DFT results

Within HSE06, a (100) slab of BiNb₅ [Cmmm] (6.9-Å-thick slab) is found to have a workfunction of 4.49 eV. Within HSE06, a neutral hafnium antisite on the zirconium site (HfZr) in TiZr₂HfSi₈ [Amm2] (supercell size: 36 atoms) is found to have a density of states N(E) averaged over approximately EF ± 0.4 eV of 0.214 states/eV per atom. Within OFR2, Cs substituting for Fr in Fr2MoAgBr6 [Fm-3m] (1 in 8) is found to have a total magnetic moment per cell of 12 μ_B and a largest local spin magnetic moment μ_spin of 2.467 μ_B. Within r2SCAN+D3(BJ), RuV₂ [P-3m1] is found to have a V/N of 13.0 Å³/atom. ZnAg₂La [R-3m] was studied in r2SCAN+D4, where its density of states N(E) averaged over approximately EF ± 0.2 eV equals 0.696 states/eV per atom and its mean Fermi speed equals 4.892 10⁵ m/s. Within r2SCAN, Pb substituting for In in CdIn2Se4 [I41/amd] (1 in 8) is found to have a lattice constant a of 8.119 angstrom, a cell length c of 11.54 angstrom, a mean distance between the dopant and its 6 nearest neighbours of 2.906 angstrom and a relative change in volume per atom of 1.568 %. Within HISS, a (100) slab of HgCdS₂ [P-4m2] (6.2-Å-thick slab) is found to have a calculated minimum direct band gap of 2.475 eV. The (100) surface of TiNbCN [C2/m] (8.7 Å film) was studied in MACE-MPA-0 (machine-learned potential), where its surface energy γ equals 1.49 J/m^2.